Simulation summary

According to r2SCAN, MoCr$_{2}$C in Cmcm has a longest Mo–X distance (X = first-shell neighbor) of 2.930 Å.
At the HSE06 level, rhombohedral CdSnO$_{3}$ shows a formation energy from the elements of -1.49 eV atom⁻¹.
According to PBE0, ScHfNO$_{2}$ in I2$_{1}$2$_{1}$2$_{1}$ has a theoretical band gap of 4.29 eV.
At the PBEsol level, GaIn$_{3}$N$_{4}$ in Imm2 shows a volume of 13.9 Å3/atom.
At the rev-vdW-DF2 level, Ti$_{2}$Sn$_{3}$S$_{5}$Se$_{5}$ in Cm (+1.5% biaxial strain in the (001) plane) shows an energy difference ΔE with respect to the unstrained lattice of 3.871 meV atom⁻¹ and a mean in-plane stress σ$_{∥}$ (positive = tensile) of 1.810 GPa.
According to HSE06+D3, C$_{2}$As$_{2}$F$_{12}$N$_{2}$Te$_{4}$ in P2$_{1}$/c (at 1 GPa) (remark: doubtful) has an electron band mass of 2.41 mₑ.
At the rev-vdW-DF2 level, TcPt3O6 in Cmmm (+1.5% biaxial strain in the (010) plane) shows a volume of 11.7 Å3/atom.
At the WC level, FeSbTe in P2$_{1}$/c shows a reciprocal of the direction-averaged inverse hole effective mass of 1.001 mₑ.
According to HSE06, K$_{2}$ScTlCl$_{6}$ in R3 (R3 order with 80% unlike pairs) has a formation energy from the elements of -2.00 eV atom⁻¹.
According to PBEsol+DMFT, Ti$_{2}$BiAs in R$\bar{3}$m has a theoretical band gap of 0.00 eV.
According to PBEsol, NbW4Mo5 in P4/mmm (-1% uniaxial strain along [001]) (remark: doubtful) has an electronic density of states near the Fermi level (within about 0.2 eV) of 0.589 states/eV per atom.
At the LDA level, Sn$_{2}$Pb$_{2}$SSe$_{3}$ in P3m1 shows an electron band mass of 0.29 mₑ.
At the SevenNet-0 (machine-learned potential) level, Nb$_{5}$Ru in P4/mmm shows a volume of 17.5 Å3/atom.
At the r2SCAN+D3(BJ) level, AuS$_{2}$Cl in C222$_{1}$ (-0.5% uniaxial strain along [100]) shows a reciprocal of the direction-averaged inverse hole effective mass of 0.762 mₑ, a median energy of optical excitations of 2.479 eV, an energy difference ΔE with respect to the unstrained lattice of 0.245 meV atom⁻¹ and a uniaxial stress (tension positive) of -0.576 GPa.
According to r2SCAN, Ga$_{2}$AlB$_{2}$N$_{5}$ in R3m has a mass density of 4.753 g/cc, an average distance from each atom to its closest neighbor of 1.711 Å, a unit cell dimension a of 2.941 Å, a c of 72.23 Å and an avg. 1NN shell distance (N site) of 1.795 Å.
At the r2SCAN level, Ga$_{4}$AlAs$_{5}$ in I$\bar{4}$ (+1% biaxial strain in the (001) plane) shows a lowest zone-centre optic mode frequency (negative when imaginary) of 97.15 cm^-1.
According to r2SCAN, CoAg$_{3}$Cu$_{4}$ in Pmm2 has a net magnetic moment μ of 0.23 μB/atom.
According to PET-MAD-S 1.6 (machine-learned potential), CaInAsS in R3m has a formation energy from the elements of -1.17 eV atom⁻¹.
According to HSE06, D019 Fe$_{3}$Ga in P6$_{3}$/mmc (spins parallel) has a theoretical band gap of 0.00 eV.
At the PBEsol level, Ti$_{5}$Li$_{3}$ in P4/mmm shows an electronic density of states near the Fermi level (within about 0.2 eV) of 0.961 states/eV per atom, a Hill-averaged shear modulus G$_{H}$ of 12.38 GPa, an isotropic Young's modulus in the Voigt–Reuss–Hill (VRH) scheme of 34.06 GPa, a C$_{11}$ of 92.69 GPa, a C$_{12}$ of 20.61 GPa and a C$_{13}$ of 29.15 GPa.
At the r2SCAN level, HfTaO4 in P4/nmm (remark: doubtful: the average over energy may be far from the value at the Fermi level itself, and can even change the other way) shows an electronic density of states near the Fermi level (within about 0.4 eV) of 0.658 states/eV per atom.
At the r2SCAN level, BaAl$_{4}$Se$_{7}$ in C2/c (remark: doubtful) shows a reciprocal of the direction-averaged inverse hole effective mass of 0.927 mₑ.
At the PBEsol level, Ca2TiRh3 in R-3m shows a formation energy from the elements of -0.49 eV atom⁻¹.
At the PET-OMat-S (machine-learned potential) level, Cs$_{3}$K$_{2}$AuP$_{2}$ in R$\bar{3}$m shows a formation energy from the elements of -0.34 eV atom⁻¹.